{"formula": "triclinic CuPtF₆", "sg": "P1̄", "case": "antimony incorporated on the copper sublattice (Sb_{Cu}) (site 1 of 2), 1 in 6", "xc": "r2SCAN", "total magnetization of the cell [Bohr magnetons]": 4, "maximum local spin moment [Bohr magnetons]": 0.703}